Calculated properties

LiAlTiO₄ (#74), (001) face
functional: DFT-r2SCAN
surface energy σ: 1.29 J/m²

SrCaPt (F-43m), (110) surface
functional: DFT-PBE
surface energy σ: 0.58 J/m²

MgNi₂ (#227), (111) face, another cut
functional: DFT-r2SCAN
surface energy σ: 1.86 J/m²

CsTh2Te6 (Amm2), (001) surface, another cut
functional: DFT-PBE
surface energy σ: 0.34 J/m²